DFT results

| Formula | Case | Functional | Remark | Common logarithm of the reaction probability per surface collision from the gas phase at 300 °C, layer blocking not included |
|---|---|---|---|---|
| the reaction Ru(EtCp)(dmpd)* → Ru(EtCp)* + dmpd* on Ru(0001) precovered with 10.1 H per nm² | 1.59 nm² cell, dmpd: 2,4-dimethylpentadienyl | harmonic transition-state theory on r²SCAN+rVV10//rev-vdW-DF2 | the same calculation in rev-vdW-DF2 missed its lab check on clean surfaces' barriers; the search may have missed a lower arrangement of the layer; any barrier to entering the layer is left out; only an estimate, as no saddle converged; may be too fast, as any rise to the separated fragments isn't counted; further bonds break past the saddle | 0.0 |